Computed values

| Crystal | Case | Theory | Remark | Stable charge across the gap of amorphous InGa3Zn2O8 [e] |
|---|---|---|---|---|
| Hf replacing Ga, plus added H, near the interface of an amorphous HfO2 layer on amorphous InGa3Zn2O8 | 2.8 Å into the amorphous InGa3Zn2O8 from interface 1 | HISS | one site in one model; shallow levels aren't counted; includes a wider rearrangement of the stack | 2 |
| extra H atom at an interstitial site near the amorphous Al2O3/amorphous InGa3Zn2O8 interface | 0.6 Å into the amorphous Al2O3 from interface 1, bonded to 1 O at charge +1, bonded to 2 O at charge -1 | DFT-r2SCAN | one site in one model; shallow levels aren't counted | 1 |